Q: What does r2SCAN+rVV10 on rescaled PBEsol geometries give for the open step edge parallel to [11$\bar{2}$] between (111) terraces of Al$_{3}$Sc (L12 structure, unreconstructed, one layer high, from the vicinal (132) surface with terraces 5.8 Å wide, lowest-energy edge termination in PBEsol at midway chemical potentials, whose least coordinated atom is Sc with 6 neighbours, with 0.33 more Sc atoms per period than the crystal and its terraces would have) (remark: such dipoles came out smaller than the few measured ones)?
A: The step-edge dipole p$_{step}$ per unit cell along the step (positive if the work function drops) is 1.420 D.

Task: estimate the transition-state theory on r2SCAN-D4//PBE0-D3(BJ) result for the gas-phase reaction GeH3Et → GeH2 + C2H6 (remark: not checked against measurements).
Answer: log10 of the high-pressure-limit rate constant in s⁻¹ at 200 °C -11.4, log10 of the high-pressure-limit rate constant in s⁻¹ at 300 °C -7.0 and log10 of the high-pressure-limit rate constant in s⁻¹ at 400 °C -3.9

Task: estimate the LAK on r2SCAN geometries result for amorphous In-Ga-Zn oxide (In:Ga:Zn = 3:1:1) (defect-free) (remark: such values missed their lab check; a learned potential made the glass).
Answer: mean absolute C_Q(¹⁷O), avg. of 4 quenched samples 3.05 MHz, site-averaged absolute NQCC (C_Q) of O-17, minimum among 4 quenched structures 2.87 MHz, upper end of the range of mean ¹⁷O C_Q magnitudes across 4 quenched samples 3.24 MHz, scatter (1σ) of the mean size of the quadrupole coupling C_Q of ¹⁷O (over 4 quenched samples) 0.16 MHz, mean size of the quadrupole coupling C_Q of ⁶⁷Zn (mean over 4 quenched samples) 22.2 MHz and mean size of the quadrupole coupling C_Q of ⁶⁷Zn (lowest of 4 quenched samples) 19.8 MHz

Q: What does HSE06 on r2SCAN geometries give for an O atom (bonded to 1 In and 2 Ga; to 1 In and 3 Ga without the defect; 3.32 Å from the defect) at an O vacancy (charge +2; the missing O was bonded to 2 Ga and 1 Zn; nearest metals Ga at 1.8 Å, Zn at 2.0 Å, Ga at 2.1 Å, Ga at 3.3 Å and Ga at 3.7 Å) in underdense amorphous InGaZnO$_{4}$ of density 5.53 g/cm³ (remark: such values missed their lab check; a learned potential made the glass)?
A: The C_Q (e²qQ/h) of ¹⁷O is 5.75 MHz.

Q: What does RPBE//r2SCAN+rVV10 give for the reaction Zr(CH3)* + F* + CH4(g) → Zr(CH3)2* + HF(g) at a top Zr atom (originally bonded to 6 F) on beta-ZrF$_{4}$ (100) (cell area 1.54 nm²) (remark: not checked against measurements)?
A: The ligand-uptake reaction energy is 2.66 eV.

Task: estimate the rev-vdW-DF2 result for the band of the O-H stretch of weakly hydrogen-bonded OH bonded to Si (2 modes per cell) at the reacting site after the step O-H* + SiPh(OMe)3 → O-SiPh(OMe)2* + MeOH on α-cristobalite SiO2(101) with 4.9 single silanols per nm² (1.6 nm² cell) (remark: the product may have lower forms).
Answer: mean bond length ⟨r⟩ of the stretching bonds 0.978 Å

Q: What does HSE06 on r2SCAN+rVV10 geometries give for an isolated slab with 8 metal-atom layers built from bulk P42/nmc ZrO$_{2}$ in the (100) orientation (nitrogen incorporated at both surfaces, 1 × (2 N replacing 3 O) per side in each 37 Å² surface cell, axes of the 3.6 × 3.6 × 5.2 Å cell) (remark: this method missed its lab check; it may have no barrier to the lower form; only metastable; the k-mesh can miss a band edge)?
A: The ionisation energy from the bulk band edge (mean of both faces) is 7.04 eV.

Task: estimate the B3LYP-D4/C-PCM with no outer waters result for [Cu(C$_{6}$H$_{5}$O$_{7}$)(H$_{2}$O)]²⁻(aq) (roughly tetrahedral, singlet, ligand bound by 1 alcohol OH and 2 carboxyl O, protonated at coordinated alcohol O; ligand, in any protonation state: citrate).
Answer: highest ν$_{harm}$ 3824 cm-1

Q: What does rev-vdW-DF2//r2SCAN+rVV10 give for a β-Si$_{3}$N$_{4}$(10$\bar{1}$0) slab whose bare face has undergone 1.5 (2 N → 3 O) substitutions per nm² (cell area 1.32 nm²) (remark: a rebuilt layer, which a real surface needn't reach)?
A: The ΔV$_{vac}$ relative to the unmodified surface, referenced to the bulk-like potential in the slab interior is -0.35 eV.

Q: What does B2GP-PLYP-D3(BJ)//ωB97X-D3(BJ) give for the gas-phase dissociative electron attachment e⁻ + BMeBr → BBr⁻ + CH3 (remark: not checked against measurements)?
A: The thermochemical onset at 0 K is 2.70 eV.

Task: estimate the CCSD(T)//PBE0-D3(BJ) result for the gas-phase reaction VEtCl3 → VCl3 + Et (remark: the program warned about an electronic state).
Answer: reaction enthalpy for bond cleavage at 298 K 197.0 kJ mol⁻¹

Task: estimate the r2SCAN+rVV10 result for non-defect Si-O bond near the interface of a-SiO$_{2}$ covered by a-ZrO$_{2}$ (1.4 Å into the amorphous SiO2 from interface 1, total charge 0, reaction: Si-O + H2 → Si-H + H-O) (remark: one path at one site in one model; not checked against measurements).
Answer: activation barrier in the forward direction 3.95 eV

Task: estimate the HSE06 + a hydrogenic model with r2SCAN's band mass result for interstitial Li in diamond cubic Si (space group Fd-3m) (remark: a lower state may be missing; this method missed its lab check).
Answer: trap level E$_{t}$ − E$_{v}$ (+/0) 1.11 eV and trap depth E$_{c}$ − E$_{t}$ (+/0) 0.03 eV
Measurements on Si (Fd-3m) find a defect level below the conduction band of 0.029 eV (for Li, donor, interstitial, implanted, annealed 410 C) and a defect level below the conduction band of 0.034 eV (for Li, donor, interstitial).

Task: estimate the rev-vdW-DF2//r2SCAN+rVV10 result for the reaction O-H* + HfCp(NMe2)3 → O-Hf(C5H5)(NMe2)2* + HNMe2 (with further changes of bonds; HfCp(NMe2)3 = (cyclopentadienyl)tris(dimethylamido)hafnium) on H/O/TiN(111) with a full O layer on the next-layer N sites and an H:O ratio of 1:3, H sitting on O (supercell area of 0.93 nm²) (remark: not checked against measurements; other bonds change too).
Answer: E(separated products) − E(separated reactants) -3.06 eV

Q: What does r2SCAN ΔSCF give for the Ga$_{\mathrm{Al}}$-O$_{\mathrm{i}}$ associate in α-Al$_{2}$O$_{3}$ (space group R$\bar{3}$c) (charge 0, atom: O with 1 O at 1.46 Å and 2 Al at 1.84 to 1.91 Å, part of the defect) (remark: such values missed their lab check)?
A: The ΔE$_{B}$(O 1s) relative to the perfect crystal is 1.38 eV, the initial-state contribution to the O 1s core-level shift relative to the perfect crystal is 1.56 eV and the screening contribution to the O 1s binding-energy shift with respect to the pristine crystal is -0.18 eV.

Task: estimate the r2SCAN result for an O atom (neighbours Ga at 1.83 Å (which has 4 O), In at 2.11 Å (5 O), In at 2.14 Å (5 O)) in amorphous In-Ga-Zn-O (In:Ga:Zn = 4:2:3) (quenched sample no. 2, free of defects) (remark: not checked against measurements; a learned potential made the glass).
Answer: O 1s binding energy shift without final-state effects, relative to the O average in the defect-free film -0.37 eV

Q: What does ωB97M-V/SMD//B3LYP-D4 with 12 explicit outer waters give for the aqueous half-reaction [Cu(CH4N2S)(H2O)5]²⁺ + e⁻ ⇌ [Cu(CH4N2S)(H2O)3]⁺ + 2 H2O (ligand, in any protonation state: thiourea) (remark: the method's mean absolute error on like measurements is 0.19 V)?
A: The standard electrode potential relative to the standard hydrogen electrode (SHE) is 0.49 V.

Task: estimate the rev-vdW-DF2 result for Ni(CH2CHCH2)Cp adsorbed on Si-terminated NiSi2(111).
Answer: shortest Ni–Si bond length between adsorbate and surface 2.30 Å, shortest C–Si bond length between adsorbate and surface 1.91 Å, longest intra-adsorbate Ni-C bond length 2.22 Å and longest carbon-carbon bond length in the adsorbate 1.51 Å

Q: What does ωB97M-V/SMD//B3LYP-D4 give for H$_{3}$O⁺-mediated Si–N bond hydrolysis in Si(NH$_{2}$)$_{3}$–NHCH$_{3}$ (SiCN cluster model) in aqueous solution (3 added explicit waters, c(etchant) = 1 mol/L, along the associative path) (remark: this method missed its lab check; the change with temperature is unreliable; probably overstates the barrier, as another protonated group would leave first; ωB97M-V's Si-N barriers are far below those from measured etch rates)?
A: The Gibbs free energy barrier at 80 °C (largest rise from the reactants or any preceding minimum) is 41.0 kJ mol⁻¹, the lg(k/s⁻¹) per bond from Eyring theory at 80 °C and c(etchant) = 1 mol/L is 6.8, the Gibbs free energy barrier at 160 °C (largest rise from the reactants or any preceding minimum) is 40.2 kJ mol⁻¹ and the lg(k/s⁻¹) per bond from Eyring theory at 160 °C and c(etchant) = 1 mol/L is 8.1.

Task: estimate the r2SCAN+rVV10//rev-vdW-DF2 result for the reaction RuOF4(g) + 1/2 CH3CH(CH3)OH(g) → Ru(s) + 3/2 CF2O(g) + 3/2 H2(g) + HF(g) (remark: this method missed its lab check, putting depositions too far uphill).
Answer: reaction energy without zero-point or thermal corrections -1.56 eV, free energy change of the reaction at 200 °C, 1 bar of each gas -3.42 eV, free energy change of the reaction at 300 °C, 1 bar of each gas -3.73 eV and free energy change of the reaction at 400 °C, 1 bar of each gas -4.05 eV

Task: estimate the r2SCAN result for a freestanding 2.83-nm-thick (110)-oriented thin film of Al$_{2}$Cu (space group I4/mcm) (27 atomic layers thick, terminated on each side by Al 0.77 Å above the next Cu plane before relaxation, current in the [1$\bar{1}$$\bar{1}$] direction at 300 K) (remark: not checked against measurements).
Answer: ballistic electrical conductance per unit width with a rigid -0.2 eV shift of the Fermi level 30.0 G₀/nm, ballistic electrical conductance per unit width with a rigid -0.1 eV shift of the Fermi level 30.5 G₀/nm, ballistic electrical conductance per unit width with a rigid +0.1 eV shift of the Fermi level 30.4 G₀/nm and ballistic electrical conductance per unit width with a rigid +0.2 eV shift of the Fermi level 29.7 G₀/nm

Q: What does ωB97M-V//ωB97X-D3(BJ) give for gaseous FeF2(CO)2⁻ (anion of: dicarbonyldifluoroiron) (remark: a ground state's spin is unsure; spin-contaminated)?
A: The spin multiplicity of the lowest electronic state is 4.

Task: estimate the r2SCAN+rVV10 result for monoclinic Hf$_{0.5}$Zr$_{0.5}$O$_{2}$ of space group P21/c doped with Al (12.5% of cation sites) and Ce (6.25% of cation sites), compensated by vacancies on 3.12% of O sites (fully relaxed, single Hf$_{13}$Zr$_{13}$Al$_{4}$Ce$_{2}$O$_{62}$ SQS) (remark: not checked against measurements).
Answer: total energy relative to the ferroelectric orthorhombic phase (Pca21) -39.1 meV per formula unit

Task: estimate the ωB97M-V//ωB97X-D3(BJ) result for the gas-phase dissociative ionization e⁻ + tBuNHNH2 → (CH3)2CNHNH2 + CH3⁺ + 2 e⁻ (parent molecule: tert-butylhydrazine).
Answer: thermochemical onset at 0 K 13.17 eV

Q: What does r2SCAN + Boltzmann transport with a constant mean free path give for C15 Ir$_{2}$Sc (geometry optimized at the r²SCAN level) (remark: not checked against measurements; the lattice has imaginary phonons at 295 K in one or more functionals)?
A: The relative resistivity change in a transverse magnetic field (orbital effect, averaged over three axes, B times mean free path of 100 T nm) is 4.4 %, the relative resistivity change in a transverse magnetic field (orbital effect, averaged over three axes, B times mean free path of 1000 T nm) is 93 %, the orbital LMR at B × MFP = 100 T nm (mean of three axes) is 1.3 % and the orbital LMR at B × MFP = 1000 T nm (mean of three axes) is 18 %.

Task: estimate the rev-vdW-DF2 result for a single Pt impurity on a subsurface Co site 1.9 Å deep in ferromagnetic Co(0001) (remark: this method missed its lab check on pure metals).
Answer: ΔE for host + Pt(s) → host with Pt replacing one Co + Co(s, ferromagnetic) 0.07 eV and E$_{seg}$ (vs. equivalent site 4.0 Å deep, negative when this site is preferred) 0.15 eV

Task: estimate the HISS result for N-decorated O vacancy near the interface of amorphous SiO$_{2}$ on amorphous InGaZnO$_{4}$ (interface model 2) (z = 0.5 Å into amorphous InGaZnO$_{4}$, with z = 0 at interface 2) (remark: one site in one model; the glass itself may hold the carrier; includes a wider rearrangement of the stack; the same calculation in HSE06 missed its lab check).
Answer: trap energy E$_{T}$ − E$_{V}$ for the +3/+2 transition, with respect to the a-InGaZnO$_{4}$ valence band 0.75 eV

Task: estimate the PBE0-D3(BJ) result for gaseous ScCl (remark: a ground state's spin is unsure).
Answer: S–T gap (positive when the singlet is lower) -9.9 kJ mol⁻¹

Task: estimate the r2SCAN result for a Ta atom (bonded to 6 O at 1.86 to 2.22 Å; 3.5 Å into the amorphous Ta2O5 from the electrode's outer plane) in a stack of amorphous Ta$_{2}$O$_{5}$ sandwiched between TiN(001) electrodes with 5.2 additional O atoms/nm² (remark: one small model of the interface).
Answer: Bader partial charge q of tantalum (ground state) 3.03 e and number of screening electrons drawn onto the core-hole atom in states within roughly 1 eV of the Fermi energy 0.21

Task: estimate the ωB97M-V/SMD//B3LYP-D4 result for the third transition state in the aqueous cleavage of the Si-Si bond of Si(SiH3)2F-SiH3 (a cluster model of silicon) by F⁻ (3 further explicit waters, etchant at 1 mol/L, associative path; at this point: Si-O forms and H transfer).
Answer: intrinsic atomic orbital (IAO) charge on the Si center 1.14 e, IAO-derived partial atomic charge on the Si being displaced -0.14 e and WBI(Si–O, forming) 0.28

Q: What does rev-vdW-DF2 on r2SCAN+rVV10 geometries give for one Ti atom on free-standing monolayer h-BN with a four-atom hole (one B and its three neighbours) (remark: the same calculation in r2SCAN+rVV10 missed its lab check)?
A: The depth of the deepest binding site below the free-atom energy (positive if bound) is 3.06 eV and the energy relative to an adatom on the pristine sheet at its deepest site is -2.15 eV.

Task: estimate the r2SCAN+rVV10 result for a surface Cu atom (bonded to 9 Cu, and to F of the adsorbate; level with the adsorbate-free surface's top heavy atom; one of 3 alike) beside adsorbed atomic F on clean (111) surface of copper (adsorbed at a surface density of 1.14 × 10¹⁴ per cm²).
Answer: smallest bond length d(Cu–Cu) 2.46 Å, longest Cu-Cu bond distance 2.63 Å and Cu–F(ads) bond length 2.07 Å